{"formula": "Fe₄OTe₅", "sg": "Pmc2₁", "xc": "r2SCAN", "density [g/cm³]": 4.95, "energy above competing phases [meV/atom]": 189, "cohesive energy [eV/atom]": 3.47}
{"formula": "NaAgFe₂S₄", "sg": "P2₁", "xc": "r2SCAN", "density [g/cm³]": 3.32, "cohesive energy [eV/atom]": 3.67}
{"formula": "FeSc₂RuTe₆", "sg": "R3̄", "xc": "r²SCAN+rVV10", "density [g/cm³]": 6.52, "energy above competing phases [meV/atom]": 100, "cohesive energy [eV/atom]": 4.27, "states at Fermi level [per eV per atom]": 0.25}
{"formula": "HfV₆Rh", "sg": "P1", "xc": "r2SCAN", "density [g/cm³]": 8.48, "energy above competing phases [meV/atom]": 41, "cohesive energy [eV/atom]": 5.19, "states at Fermi level [per eV per atom]": 0.91}